According to ωB97X-D3(BJ), gaseous CClBr⁺ (doublet, cation of: bromochloromethylene) has a harmonic frequency 1 of 3 (lowest to highest) of 283 cm^-1, a harmonic frequency 2 of 3 (lowest to highest) of 657 cm^-1 and a harmonic frequency 3 of 3 (lowest to highest) of 1201 cm^-1. According to r²SCAN+rVV10, a free-standing (10-10) film of 13 cation layers cut from α (corundum, R-3c) Al2O3 (indexed on a 4.8 × 4.8 × 13.0 Å cell, bare) (remark: not checked against measurements) has a surface energy γ (mean of both faces) of 2.66 J/m2, an energy relative to the bulk α (corundum, R-3c) phase of 393.0 meV per cation and a magnitude of the vacuum-level step across the film of 0.00 eV. According to ωB97M-V//ωB97X-D3(BJ), the gas-phase dissociative electron attachment e⁻ + Hf(NMe2)3(OEt) → Hf(NMe2)2(OEt) + NMe2⁻ (remark: not checked against measurements) has a 0 K thermochemical limit for the reaction of 3.64 eV. According to PBEsol ΔSCF on r²SCAN+rVV10 geometries, a surface Al atom (bonded to 9 Al, and to Hf of the adsorbate; 0.1 Å below the adsorbate-free surface's top heavy atom; one of 3 alike) beside the adsorbed product of the step Hf(NMe2)4 → Hf(NMe2)3* + NMe2* on bare (111)-oriented aluminum surface (θ = 0.91 nm⁻²) (remark: its lab check passed, but had no case like this; the product may have lower forms) has an Al 2p3/2 core-electron binding energy (CEBE) from E_F on a scale anchored to one measured line of 72.45 eV and an Al 2p3/2 chemical shift referenced to the substrate's own Al 2p3/2 line of -0.19 eV. According to RPBE, Pd at the Σ3 (111)[1-10] symmetric tilt grain boundary in bcc Mo (one solute atom per 0.69 nm²) (remark: only its sign in r2SCAN was checked against measurements) has a Rice-Wang ΔW_sep per solute, most favorable free-surface site on either side of the fracture (< 0 embrittling) of -0.51 eV. At the ωB97M-V//ωB97X-D3(BJ) level, the gas-phase dissociative ionization e⁻ + NiF(dmamp) → Ni(dmamp)⁺ + F + 2 e⁻ (dmamp: 1-dimethylamino-2-methyl-2-propoxo) (remark: not checked against measurements) shows a 0 K thermochemical limit for the reaction of 11.66 eV. At the PBEsol level, tetragonal (P42/nmc) HfO2:Nb,N with Nb at a cation-site fraction of 3.12% and N at an anion-site fraction of 1.56% (relaxed lattice parameters and positions (zero stress), one Hf31NbO63N SQS, no configurational averaging) (remark: the same calculation in r2SCAN+rVV10 missed its lab check) shows a relative energy (polar Pca2_1 phase = 0) of 70.8 meV per formula unit. At the optB88-vdW//rev-vdW-DF2 level, the reaction HI* + F* → HF* + I* on Ru(0001) precovered with 11.8 O per nm² (in-plane cell area 1.02 nm²) (remark: not checked against measurements) shows a ΔE_r (each adsorbed species calculated separately) of -1.15 eV. According to DD-r²SCAN, W incorporated on the Ga sublattice (WGa) in monoclinic gallium sesquioxide (most favourable atomic arrangement for each defect charge) (remark: not checked against measurements) has a (1+/2+) thermodynamic transition level above the valence band edge of 3.53 eV, a pressure coefficient of the (+2/+1) transition level relative to the valence band maximum of 4 meV/GPa and a pressure derivative of the (+2/+1) level depth below the conduction-band minimum of 40 meV/GPa. At the ωB97M-V//ωB97X-D3(BJ) level, the gas-phase dissociation Sn(NH2)2⁻ → Sn(NH2) + NH2⁻ (remark: not checked against measurements) shows a dissociation energy at 0 K of 2.62 eV. According to r²SCAN+rVV10//rev-vdW-DF2, the reaction iPr-amd* → CH3CH(CH3)NC(CH3)NC(CH3)CH3* + H* on Ni-terminated δ-Ni2Si(100) (axes b < a < c) (iPr-amd: N,N'-diisopropylacetamidinate) (remark: the same calculation in rev-vdW-DF2 missed its lab check) has an activation barrier relative to the adsorbed reactant of 0.83 eV. At the r²SCAN ΔSCF level, an In atom (neighbours O at 2.04, 2.06, 2.08 and 2.14 Å; nearest metal Ga at 2.87 Å; 2.43 Å from the defect) at an O vacancy (charge +2; the missing O was bonded to 2 In and 1 Ga; nearest metals Ga at 1.9 Å, In at 2.4 Å, In at 2.6 Å, Ga at 3.5 Å and Ga at 3.5 Å) in amorphous InGaZnO4 (cooled at 270 K/ps) (remark: not checked against measurements; a learned potential made the glass; without the cell's charged background, about 0.2 eV higher per unit of positive charge) shows an In 3d XPS binding energy shift vs. the mean over In atoms in the defect-free film of 0.37 eV.